Computed values

| Formula | Space group | Case | Functional | Calculated VBM–CBM gap [eV] |
|---|---|---|---|---|
| monoclinic SrBiO3 | - | -1.5% equibiaxial strain in (010) | HSE06 | 1.20 |
| AtBr2Cl | Cmc21 | - | optB86b-vdW | 1.14 |